DFT results

hydroxylated α-cristobalite SiO2(101) (single silanols, 4.9 OH/nm²), band of the antisymmetric deformation of CH3 bonded to O (4 modes per cell) at the reacting site after the step O-Hf(OMe)3* + H2O → O-Hf(OH)(OMe)2* + MeOH (earlier: Hf(OMe)4 monomer binds at O-H and loses OMe as MeOH), 1.6 nm² supercell; DFT (PBEsol) (remark: such values missed their lab check in r2SCAN+rVV10; the product may have lower forms); harmonic vibrational frequency (intensity-weighted average) 1423 cm-1